First-principles data

Calculations on the (001) surface of Fe4Pt3Pd2 [C2/m] (23.0 Å film) with vdW-DF-C09 yield a density of states within about 0.2 eV of the Fermi level of 0.850 states/eV per atom, a spin polarisation near the Fermi level of -65.01 % and a largest spin moment on one atom of 3.214 μB. With hybrid DFT (HSE06), we obtain for Au6Ag2In [C2/m] (remark: doubtful: it includes the strain energy of another functional's geometry) a formation energy of -0.1 eV per atom. Calculations on the point defect V_{Te} (q = 0) (site 2 of 2) in ordered HgSe₀.₂₅Te₀.₇₅ [Pmn2₁, no. 31] (32-atom supercell, referenced to the pure elements) with DFT (PBEsol) yield a formation energy of 1.4 eV. With DFT (PBEsol), we obtain for the (101̄0) surface of Sc₃CoIn₃Ge₂ [P6̄2m, no. 189] (t_film = 18.2 Å) a work function of 3.8 eV.